Calculations on Al$_{\mathrm{Hf}}$–Ta$_{\mathrm{Hf}}$ in monoclinic HfO$_2$ (charge +1, spin 1/2, about C1 symmetry, nucleus: Hf with 7 O at 2.03 to 2.31 Å, 2.31 Å from the atom with the most spin) with DD-PBE0 on HSE06 geometries (remark: a lower, rearranged state exists) yield a spin density integrated over the atom's Voronoi cell of -0.009 electrons.